DFT results

Q: What does r²SCAN give for Ir_{Al} in wurtzite aluminium nitride?
A: The Ir–N nearest-neighbour bond length for charge +2 is 1.93 angstrom, the Ir displacement from the ideal lattice site, charge state +2 is 0.18 angstrom, the Ir–N nearest-neighbour bond length for charge +1 is 2.00 angstrom, the Ir displacement from the ideal lattice site, charge state +1 is 0.21 angstrom, the Ir–N nearest-neighbour bond length for charge 0 is 2.08 angstrom and the Ir displacement from the ideal lattice site, charge state 0 is 0.15 angstrom.